{"compound": "zirconium impurity at the (11-24)[1-100] symmetric tilt boundary in hexagonal close-packed ruthenium", "system": "area per solute atom of 0.65 nm²", "method": "DFT (r2SCAN)", "remark": "this method missed its lab check", "min E_seg vs. substitutional solute in bulk Ru (E_seg < 0: segregation favored) [eV]": -1.13}